formula; symmetry; case; theory; remark; result; expt.
HfK2TeO6; Fm-3m, cubic; -; PBEsol; without LO-TO splitting; highest zone-center phonon 828 cm-1; -
CuCdBa2; R3m, rhombohedral; -; r²SCAN; -; lowest optical phonon at the zone centre (negative if imaginary) 40.15 cm⁻¹; -
CuGaSe2; P-4m2; -; PET-OMAD-S (machine-learned potential); -; "elastic constant C44 39.71 GPa; Poisson's ratio (Hill average) 0.322; longitudinal speed of sound in a polycrystal 4.287 km/s; transverse speed of sound in a polycrystal 2.199 km/s; elastic Debye temperature 263.7 K"; CuGaSe2 (chalcopyrite, I-42d): Debye temperature = 275 K
Ca2ZnTe2S; Immm; -; SevenNet-0 (machine-learned potential); -; volume 27.9 Å³/atom; -
SnCoCuAu; P3m1, trigonal; at 5 GPa; r²SCAN; -; volume 16.3 Å³/atom; -
Li3K2I5; C2/m, monoclinic; [001], [010] shear strain component = +3.6%; AM05; -; computed smallest direct gap 3.944 eV; -
Al2Zn5S8; I-4m2, tetragonal; -; PBEsol; -; "long-wavelength refractive index (mean over directions) 2.404; birefringence (extraordinary less ordinary index) -0.003"; -
Ni6Ge2Si; P-62m; +2% biaxial strain in the (0001) plane; PET-OMat-S (machine-learned potential); -; "energy relative to the unstrained cell 1.431 meV/atom; mean in-plane stress, positive in tension 1.377 GPa"; -